AuCrTe2 [#164] by MACE-MPA-0 (machine-learned potential) (remark: not the ground state) → c11 90.08 GPa, c12 68.10 GPa, c13 53.55 GPa, c33 89.84 GPa, c44 4.05 GPa
BFeNi [#46], 8 GPa by DFT-LDA → net spin moment 0.56 Bohr magnetons per atom
Ga3Al3AsP5 [P1], at 1 GPa by GGA-PBE → directional harmonic mean hole mass ⟨1/mh*⟩⁻¹ 0.264 m₀
C3Ge2Si3Sn2 [#160] by DFT-LDA → lattice parameter along the a axis 3.225 angstrom, c-axis length 52.24 angstrom, theoretical density 5.326 g/cc, average nearest-neighbour interatomic distance 2.127 angstrom